## B(OEt)3 adsorbed on α-cristobalite SiO2(101) with 4.9 single silanols per nm², coverage 0.61 per nm², intact
r²SCAN+rVV10 results
d_min(H···O) for O-H···O hydrogen bonds donated by the surface: 1.73 angstrom
largest change in C-O bond length on adsorption: 0.021 angstrom